At the r2SCAN+rVV10 level, the etch step HBr(g) → Br (on 2 Hf) + H (on 1 O) (HBr splitting its H-Br bond, starting over Hf and O) on clean monoclinic HfO2(001) surface (simulation cell with a 1.06 nm² cross-section parallel to the surface) (remark: not checked against measurements; the surface is metastable, as it has a lower form) shows an E(product) − E(separated reactants) of -1.66 eV.
According to r2SCAN-D4//ωB97X-D3(BJ), F atom elimination from TaFCl upon gas-phase electron capture to leave the TaCl⁻ anion (remark: not checked against measurements; includes a large, rough spin-orbit shift; a ground state's spin is unsure) has a thermochemical threshold at 0 K of 5.72 eV.
According to DFT (PBEsol), sulfur on the phosphorus site in zinc-blende indium monophosphide (charge state +1) has a S self-force constant (same in all directions) of 6.4 eV/Å².
According to r2SCAN+rVV10, Si2Cl6 adsorbed on α-quartz SiO2(0001) with 9.7 geminal silanols per nm² (coverage 0.70 per nm², intact) has a shortest nonbonded Cl···Si distance between adsorbate Cl and surface Si of 3.69 angstrom, a largest adsorption-induced change in Si-Si bond length of 0.019 angstrom and a largest Δd(Si-Cl) on adsorption of 0.007 angstrom.